Simulation summary

crystal & case & functional & remark & result \\
\hline
gas-phase dissociative electron attachment e⁻ + PCl2(OSiMe3) → PCl2⁻ + OSiMe3 & - & r²SCAN-D4//ωB97X-D3(BJ) & not checked against measurements & thermochemical onset at 0 K 2.73 eV \\
amorphous oxide with a metal composition of In:Ga:Zn = 2:1:3 & O atom (bonded to 2 In, 1 Ga and 1 Zn; 3.52 Å from the defect) at interstitial H (charge +1; as a hydroxyl; nearest metals Zn at 2.5 Å, Zn at 2.5 Å, In at 2.7 Å, Zn at 2.7 Å and In at 3.0 Å) & r²SCAN & not checked against measurements; a learned potential made the glass; without the cell's charged background, about 0.2 eV higher per unit of positive charge; with the core hole its sign may differ & initial-state O 1s binding energy relative to the average for oxygen in the defect-free film 0.19 eV; initial-state O 1s core-level binding energy shift relative to the same atom in the defect-free structure 0.04 eV \\
Cu_1 on Pt(111) & - & RPBE & the same calculation in r2SCAN+rVV10 missed its lab check on metal adatoms & adsorption energy relative to the free atom (negative = bound) -2.788 eV \\
clean (100) surface of TiN & reaction RuCp2 → C10H9Ru* + H* (by C-H scission, on the surface's metal atoms; RuCp2 = bis(cyclopentadienyl)ruthenium) at a full inhibitor layer of aniline (bound by aniline → C6H6N* + ½ H2; 4.5 per nm²), cell footprint 1.78 nm², gas pressure set to 10 Pa & transition-state theory on optB88-vdW//r²SCAN+rVV10 & not checked against measurements; from a constrained structure, not a true saddle; with estimated vibrations & log10 of the reactive sticking coefficient at 250 °C -33.4 \\